Simulation summary

Zr6CN2 (C2/m) by DFT (r2SCAN) → B0 154 GPa
InCu2Sc2 (P4/mbm) by DFT (r2SCAN) → B0 93 GPa
Sc2Ir3Al (P-3m1) by DFT (r2SCAN) → B0 201 GPa
Ti2La2O7 (P2_1) by r²SCAN+rVV10 → B0 152 GPa
Cu3Ni4Hf2 (C2/m) by DFT (r2SCAN) → B0 181 GPa
CsTi2OTe2 (P4/mmm) by r²SCAN+rVV10 → B0 47 GPa
Al5Sr4Na3 (P6_3/mmc) by r²SCAN+rVV10 → B0 27 GPa
FeBa2O4 (P2_1/c) by DFT (r2SCAN) → B0 66 GPa